Within PBE, SnCSi<sub>2</sub>O<sub>8</sub> (space group P3) (lattice parameters set to GeCSi<sub>2</sub>O<sub>8</sub> values) is found to have a mean distance to the nearest neighbour of 1.535 Å and a mean distance from the Sn site to its 4 nearest neighbours of 1.963 Å.
Within rev-vdW-DF2, SnGeS<sub>2</sub> (space group Pmc2<sub>1</sub>) (lattice parameters set to SnGeSe<sub>2</sub> values) is found to have a mean distance to the nearest neighbour of 2.516 Å and a mean distance from the S site to its 3 nearest neighbours of 2.602 Å.